Relaxed structures from a DFT study of Si2H6 adsorbed on Si-terminated tetragonal WSi2(112) precovered with 9.6 Si per nm²

They can include metastable forms and reference structures, such as a clean host or a free molecule. Learned potentials proposed many of the starting structures, and made any amorphous part.

A slab (H6Si74W24), relaxed in rev-vdW-DF2 with the first 48 atoms held:
104
Lattice="12.8777 0 0 -3.2607 9.6582 0 0 0 27.5" pbc="T T F"
Si 3.079 3.092 6
Si 9.518 3.092 6
Si -0.154 6.311 6
Si 6.285 6.311 6
Si 3.051 9.531 6
Si 9.49 9.531 6
Si 5.51 2.3 6.67
Si 11.949 2.3 6.67
Si 2.276 5.519 6.67
Si 8.715 5.519 6.67
Si -0.957 8.739 6.67
Si 5.482 8.739 6.67
W 1.479 1.485 7.322
W 7.918 1.485 7.322
W 4.685 4.705 7.322
W 11.124 4.705 7.322
W 1.451 7.924 7.322
W 7.89 7.924 7.322
Si 3.887 0.671 7.973
Si 10.326 0.671 7.973
Si 0.654 3.89 7.973
Si 7.093 3.89 7.973
Si 3.86 7.109 7.973
Si 10.299 7.109 7.973
Si 3.085 3.098 8.643
Si 9.524 3.098 8.643
Si -0.148 6.317 8.643
Si 6.29 6.317 8.643
Si 3.057 9.537 8.643
Si 9.496 9.537 8.643
W 5.493 2.283 9.294
W 11.932 2.283 9.294
W 2.26 5.503 9.294
W 8.699 5.503 9.294
W -0.973 8.722 9.294
W 5.465 8.722 9.294
Si 1.462 1.468 9.946
Si 7.901 1.468 9.946
Si 4.668 4.688 9.946
Si 11.107 4.688 9.946
Si 1.435 7.907 9.946
Si 7.874 7.907 9.946
Si 3.893 0.676 10.616
Si 10.332 0.676 10.616
Si 0.66 3.896 10.616
Si 7.099 3.896 10.616
Si 3.866 7.115 10.616
Si 10.304 7.115 10.616
W 3.089 3.099 11.305
W 9.507 3.083 11.317
W -0.161 6.309 11.287
W 6.29 6.311 11.306
W 3.06 9.538 11.287
W 9.482 9.531 11.289
Si 5.479 2.31 11.937
Si 11.948 2.279 11.945
Si 2.268 5.508 11.906
Si 8.703 5.509 11.92
Si -0.974 8.73 11.908
Si 5.479 8.719 11.927
Si 7.907 1.476 12.613
Si 1.436 7.896 12.647
Si 7.902 7.919 12.639
Si 1.477 1.473 12.652
Si 4.648 4.708 12.656
Si 11.101 4.693 12.698
W 3.915 0.665 13.171
W 0.696 3.923 13.174
W 3.848 7.141 13.201
W 10.338 7.109 13.221
W 10.326 0.687 13.295
W 7.078 3.933 13.274
Si 9.536 9.519 13.847
Si 9.361 3.047 13.928
Si 2.961 3.072 13.912
Si -0.155 6.265 13.885
Si 6.291 6.329 13.89
Si 2.951 9.439 13.889
Si 5.75 2.07 14.512
Si 11.608 2.861 14.537
Si 5.276 8.992 14.491
Si 8.792 5.561 14.648
Si 2.252 5.666 14.614
Si -0.58 8.563 14.557
Si 3.605 1.42 15.672
Si 0.703 3.259 15.728
Si 6.16 4.569 15.688
Si 9.964 7.787 15.662
Si 7.951 9.616 15.702
Si 4.709 6.896 15.752
Si 0.571 0.862 16.01
Si 3.86 3.817 16.08
Si 7.182 7.338 16.09
H 8.081 2.017 16.401
H 2.522 8.952 16.538
Si 2.007 5.061 16.948
Si -0.966 9.136 16.897
Si 8.158 5.389 16.984
H 9.353 0.403 17.686
Si 8.096 1.222 17.675
Si 2.947 9.497 17.877
H 5.07 0.62 18.451
H 8.151 2.18 18.821
H 3.249 8.343 18.776

A slab (H6Si74W24), relaxed in rev-vdW-DF2 with the first 48 atoms held:
104
Lattice="12.8777 0 0 -3.2607 9.6582 0 0 0 27.5" pbc="T T F"
Si 3.079 3.092 6
Si 9.518 3.092 6
Si -0.154 6.311 6
Si 6.285 6.311 6
Si 3.051 9.531 6
Si 9.49 9.531 6
Si 5.51 2.3 6.67
Si 11.949 2.3 6.67
Si 2.276 5.519 6.67
Si 8.715 5.519 6.67
Si -0.957 8.739 6.67
Si 5.482 8.739 6.67
W 1.479 1.485 7.322
W 7.918 1.485 7.322
W 4.685 4.705 7.322
W 11.124 4.705 7.322
W 1.451 7.924 7.322
W 7.89 7.924 7.322
Si 3.887 0.671 7.973
Si 10.326 0.671 7.973
Si 0.654 3.89 7.973
Si 7.093 3.89 7.973
Si 3.86 7.109 7.973
Si 10.299 7.109 7.973
Si 3.085 3.098 8.643
Si 9.524 3.098 8.643
Si -0.148 6.317 8.643
Si 6.29 6.317 8.643
Si 3.057 9.537 8.643
Si 9.496 9.537 8.643
W 5.493 2.283 9.294
W 11.932 2.283 9.294
W 2.26 5.503 9.294
W 8.699 5.503 9.294
W -0.973 8.722 9.294
W 5.465 8.722 9.294
Si 1.462 1.468 9.946
Si 7.901 1.468 9.946
Si 4.668 4.688 9.946
Si 11.107 4.688 9.946
Si 1.435 7.907 9.946
Si 7.874 7.907 9.946
Si 3.893 0.676 10.616
Si 10.332 0.676 10.616
Si 0.66 3.896 10.616
Si 7.099 3.896 10.616
Si 3.866 7.115 10.616
Si 10.304 7.115 10.616
W 3.089 3.099 11.305
W 9.507 3.083 11.317
W -0.161 6.309 11.287
W 6.29 6.311 11.306
W 3.06 9.539 11.287
W 9.482 9.532 11.289
Si 5.479 2.311 11.937
Si 11.948 2.279 11.945
Si 2.268 5.509 11.906
Si 8.703 5.51 11.92
Si -0.974 8.731 11.909
Si 5.479 8.719 11.927
Si 7.907 1.477 12.612
Si 1.436 7.896 12.646
Si 7.903 7.919 12.639
Si 1.477 1.474 12.652
Si 4.648 4.708 12.657
Si 11.101 4.693 12.699
W 3.915 0.665 13.171
W 0.696 3.924 13.174
W 3.848 7.142 13.201
W 10.339 7.11 13.221
W 10.326 0.687 13.295
W 7.078 3.934 13.275
Si 9.537 9.52 13.848
Si 9.361 3.048 13.928
Si 2.961 3.073 13.911
Si -0.155 6.264 13.884
Si 6.29 6.33 13.89
Si 2.951 9.44 13.889
Si 5.753 2.071 14.513
Si 11.608 2.861 14.537
Si 5.275 8.995 14.492
Si 8.79 5.565 14.648
Si 2.255 5.664 14.613
Si -0.576 8.562 14.557
Si 3.608 1.425 15.673
Si 0.702 3.261 15.729
Si 6.162 4.569 15.689
Si 9.972 7.792 15.661
Si 7.95 9.612 15.7
Si 4.71 6.901 15.754
Si 0.565 0.865 16.013
Si 3.859 3.823 16.078
Si 7.184 7.333 16.09
H 8.102 2.059 16.45
H 2.516 9.008 16.58
Si 2.005 5.065 16.947
Si -0.969 9.138 16.896
Si 8.164 5.386 16.985
H 9.356 0.372 17.653
Si 8.128 1.232 17.703
Si 2.937 9.567 17.913
H 5.077 0.74 18.45
H 3.183 8.423 18.842
H 8.249 2.156 18.871

A slab (H6Si74W24), relaxed in rev-vdW-DF2 with the first 48 atoms held:
104
Lattice="12.8777 0 0 -3.2607 9.6582 0 0 0 27.5" pbc="T T F"
Si 3.079 3.092 6
Si 9.518 3.092 6
Si -0.154 6.311 6
Si 6.285 6.311 6
Si 3.051 9.531 6
Si 9.49 9.531 6
Si 5.51 2.3 6.67
Si 11.949 2.3 6.67
Si 2.276 5.519 6.67
Si 8.715 5.519 6.67
Si -0.957 8.739 6.67
Si 5.482 8.739 6.67
W 1.479 1.485 7.322
W 7.918 1.485 7.322
W 4.685 4.705 7.322
W 11.124 4.705 7.322
W 1.451 7.924 7.322
W 7.89 7.924 7.322
Si 3.887 0.671 7.973
Si 10.326 0.671 7.973
Si 0.654 3.89 7.973
Si 7.093 3.89 7.973
Si 3.86 7.109 7.973
Si 10.299 7.109 7.973
Si 3.085 3.098 8.643
Si 9.524 3.098 8.643
Si -0.148 6.317 8.643
Si 6.29 6.317 8.643
Si 3.057 9.537 8.643
Si 9.496 9.537 8.643
W 5.493 2.283 9.294
W 11.932 2.283 9.294
W 2.26 5.503 9.294
W 8.699 5.503 9.294
W -0.973 8.722 9.294
W 5.465 8.722 9.294
Si 1.462 1.468 9.946
Si 7.901 1.468 9.946
Si 4.668 4.688 9.946
Si 11.107 4.688 9.946
Si 1.435 7.907 9.946
Si 7.874 7.907 9.946
Si 3.893 0.676 10.616
Si 10.332 0.676 10.616
Si 0.66 3.896 10.616
Si 7.099 3.896 10.616
Si 3.866 7.115 10.616
Si 10.304 7.115 10.616
W 3.091 3.099 11.305
W 9.507 3.085 11.318
W -0.162 6.309 11.287
W 6.29 6.309 11.302
W 3.06 9.538 11.288
W 9.483 9.533 11.289
Si 5.479 2.309 11.941
Si 11.95 2.279 11.945
Si 2.269 5.508 11.905
Si 8.703 5.51 11.918
Si -0.975 8.731 11.912
Si 5.48 8.719 11.919
Si 7.906 1.476 12.612
Si 7.9 7.918 12.639
Si 1.479 1.472 12.654
Si 4.65 4.704 12.66
Si 11.102 4.696 12.698
Si 1.434 7.896 12.652
W 3.917 0.663 13.172
W 0.697 3.924 13.174
W 3.85 7.14 13.197
W 10.331 7.114 13.224
W 10.324 0.69 13.291
W 7.081 3.932 13.275
Si 9.366 3.047 13.929
Si 2.963 3.065 13.915
Si -0.158 6.268 13.886
Si 6.303 6.333 13.881
Si 2.956 9.435 13.89
Si 9.521 9.516 13.855
Si 5.768 2.057 14.52
Si 11.614 2.862 14.537
Si 5.293 8.971 14.478
Si 8.808 5.55 14.639
Si 2.252 5.662 14.609
Si -0.585 8.57 14.564
Si 3.643 1.418 15.685
Si 0.708 3.257 15.729
Si 6.169 4.592 15.683
Si 4.712 6.854 15.724
Si 9.93 7.767 15.676
Si 7.934 9.651 15.727
Si 0.59 0.858 15.995
Si 3.867 3.82 16.076
Si 7.171 7.382 16.104
H 8.365 1.593 16.576
H 2.529 8.805 16.616
Si 2.013 5.062 16.943
Si -0.962 9.128 16.9
Si 8.168 5.431 16.974
Si 7.571 1.509 17.849
H 6.639 2.678 17.897
Si 3.042 9.193 17.979
H 3.856 8.067 18.526
H 1.861 9.419 18.867
H 8.52 1.611 18.999

A slab (H6Si74W24), relaxed in rev-vdW-DF2 with the first 48 atoms held:
104
Lattice="12.8777 0 0 -3.2607 9.6582 0 0 0 27.5" pbc="T T F"
Si 3.079 3.092 6
Si 9.518 3.092 6
Si -0.154 6.311 6
Si 6.285 6.311 6
Si 3.051 9.531 6
Si 9.49 9.531 6
Si 5.51 2.3 6.67
Si 11.949 2.3 6.67
Si 2.276 5.519 6.67
Si 8.715 5.519 6.67
Si -0.957 8.739 6.67
Si 5.482 8.739 6.67
W 1.479 1.485 7.322
W 7.918 1.485 7.322
W 4.685 4.705 7.322
W 11.124 4.705 7.322
W 1.451 7.924 7.322
W 7.89 7.924 7.322
Si 3.887 0.671 7.973
Si 10.326 0.671 7.973
Si 0.654 3.89 7.973
Si 7.093 3.89 7.973
Si 3.86 7.109 7.973
Si 10.299 7.109 7.973
Si 3.085 3.098 8.643
Si 9.524 3.098 8.643
Si -0.148 6.317 8.643
Si 6.29 6.317 8.643
Si 3.057 9.537 8.643
Si 9.496 9.537 8.643
W 5.493 2.283 9.294
W 11.932 2.283 9.294
W 2.26 5.503 9.294
W 8.699 5.503 9.294
W -0.973 8.722 9.294
W 5.465 8.722 9.294
Si 1.462 1.468 9.946
Si 7.901 1.468 9.946
Si 4.668 4.688 9.946
Si 11.107 4.688 9.946
Si 1.435 7.907 9.946
Si 7.874 7.907 9.946
Si 3.893 0.676 10.616
Si 10.332 0.676 10.616
Si 0.66 3.896 10.616
Si 7.099 3.896 10.616
Si 3.866 7.115 10.616
Si 10.304 7.115 10.616
W 3.087 3.098 11.309
W 9.512 3.086 11.312
W -0.164 6.313 11.3
W 6.291 6.307 11.291
W 3.062 9.531 11.292
W 9.482 9.529 11.299
Si 5.483 2.303 11.944
Si 11.956 2.278 11.945
Si 2.267 5.503 11.902
Si 8.694 5.512 11.913
Si -0.976 8.734 11.916
Si 5.479 8.725 11.89
Si 7.915 1.464 12.623
Si 7.888 7.92 12.618
Si 1.48 1.481 12.674
Si 4.659 4.685 12.655
Si 11.106 4.683 12.696
Si 1.421 7.91 12.691
W 3.913 0.674 13.174
W 0.683 3.934 13.194
W 3.867 7.138 13.202
W 10.303 7.113 13.242
W 10.336 0.696 13.274
W 7.098 3.926 13.255
Si 9.39 3.011 13.917
Si 2.961 3.089 13.936
Si -0.191 6.306 13.906
Si 6.234 6.326 13.867
Si 2.99 9.428 13.898
Si 9.53 9.48 13.875
Si 5.821 2.015 14.515
Si 11.657 2.74 14.526
Si 5.464 8.784 14.453
Si 8.924 5.371 14.559
Si 2.155 5.704 14.553
Si -0.718 8.667 14.593
Si 6.251 4.616 15.64
Si 3.707 1.442 15.679
Si 4.389 6.49 15.668
Si 9.513 7.536 15.683
Si 7.966 9.652 15.752
Si 0.517 3.342 15.901
Si 0.626 0.921 15.966
Si 3.964 3.819 16.069
Si 6.855 7.46 16.11
H 8.501 1.79 16.435
H 2.768 8.907 16.667
Si 2.48 5.47 16.934
Si 8.217 5.641 16.923
Si -0.829 9.348 16.901
Si 7.751 1.715 17.736
H 6.73 2.812 17.754
Si 3.383 9.318 17.977
H 4.334 8.251 18.411
H 8.718 1.944 18.852
H 2.284 9.441 18.981

A slab (H6Si74W24), relaxed in rev-vdW-DF2 with the first 48 atoms held:
104
Lattice="12.8777 0 0 -3.2607 9.6582 0 0 0 27.5" pbc="T T F"
Si 3.079 3.092 6
Si 9.518 3.092 6
Si -0.154 6.311 6
Si 6.285 6.311 6
Si 3.051 9.531 6
Si 9.49 9.531 6
Si 5.51 2.3 6.67
Si 11.949 2.3 6.67
Si 2.276 5.519 6.67
Si 8.715 5.519 6.67
Si -0.957 8.739 6.67
Si 5.482 8.739 6.67
W 1.479 1.485 7.322
W 7.918 1.485 7.322
W 4.685 4.705 7.322
W 11.124 4.705 7.322
W 1.451 7.924 7.322
W 7.89 7.924 7.322
Si 3.887 0.671 7.973
Si 10.326 0.671 7.973
Si 0.654 3.89 7.973
Si 7.093 3.89 7.973
Si 3.86 7.109 7.973
Si 10.299 7.109 7.973
Si 3.085 3.098 8.643
Si 9.524 3.098 8.643
Si -0.148 6.317 8.643
Si 6.29 6.317 8.643
Si 3.057 9.537 8.643
Si 9.496 9.537 8.643
W 5.493 2.283 9.294
W 11.932 2.283 9.294
W 2.26 5.503 9.294
W 8.699 5.503 9.294
W -0.973 8.722 9.294
W 5.465 8.722 9.294
Si 1.462 1.468 9.946
Si 7.901 1.468 9.946
Si 4.668 4.688 9.946
Si 11.107 4.688 9.946
Si 1.435 7.907 9.946
Si 7.874 7.907 9.946
Si 3.893 0.676 10.616
Si 10.332 0.676 10.616
Si 0.66 3.896 10.616
Si 7.099 3.896 10.616
Si 3.866 7.115 10.616
Si 10.304 7.115 10.616
W 3.09 3.1 11.304
W 9.508 3.084 11.316
W -0.163 6.31 11.286
W 6.29 6.309 11.303
W 3.061 9.537 11.289
W 9.484 9.531 11.29
Si 5.479 2.311 11.942
Si 11.95 2.278 11.944
Si 2.268 5.509 11.905
Si 8.702 5.509 11.92
Si -0.976 8.731 11.911
Si 5.481 8.718 11.919
Si 7.909 1.476 12.612
Si 7.9 7.917 12.637
Si 1.479 1.471 12.655
Si 4.649 4.706 12.657
Si 11.101 4.695 12.696
Si 1.433 7.896 12.653
W 3.916 0.666 13.168
W 0.695 3.924 13.17
W 3.849 7.143 13.202
W 10.331 7.112 13.227
W 10.328 0.685 13.292
W 7.079 3.933 13.27
Si 9.363 3.045 13.928
Si 2.962 3.07 13.91
Si -0.158 6.267 13.884
Si 6.29 6.326 13.89
Si 2.96 9.442 13.881
Si 9.524 9.512 13.859
Si 5.783 2.047 14.53
Si 11.614 2.851 14.527
Si 5.301 8.966 14.478
Si 8.796 5.545 14.644
Si 2.251 5.657 14.61
Si -0.583 8.571 14.561
Si 3.658 1.432 15.68
Si 0.701 3.252 15.723
Si 6.153 4.573 15.68
Si 9.937 7.753 15.681
Si 7.944 9.634 15.735
Si 4.705 6.888 15.76
Si 0.606 0.856 15.998
Si 3.848 3.83 16.077
Si 7.169 7.353 16.097
H 8.333 2.04 16.235
Si 1.986 5.064 16.943
Si -0.902 9.174 16.896
Si 8.147 5.396 16.981
H 8.29 0.109 17.692
Si 8.329 1.608 17.676
H 11.033 3.306 17.86
H 7.062 2.11 18.295
Si 10.248 2.425 18.777
H 11.111 1.277 19.194
H 9.859 3.202 19.991
